Computed values

rev-vdW-DF2 gives a layer of atomic F on the ferromagnetic Co(0001) surface (10.5 F atoms/nm²) (remark: this method missed its lab check on pure metals; metastable, as a structure with another adatom moved lies lower) a mean adsorption energy per F atom (F taken from gaseous HF minus ½ H2, negative if exothermic) of -0.45 eV. RPBE on rescaled rev-vdW-DF2 geometries gives a layer of atomic F on the Si-terminated TaSi2(10-12) surface (9.8 F atoms/nm²) (remark: the same calculation in rev-vdW-DF2 missed its lab check on pure metals; the layer reconstructs the surface, and other reconstructions may be lower; metastable, as a structure with a displaced host atom lies lower) a mean adsorption energy per F atom (F taken from gaseous HF minus ½ H2, negative if exothermic) of -0.90 eV.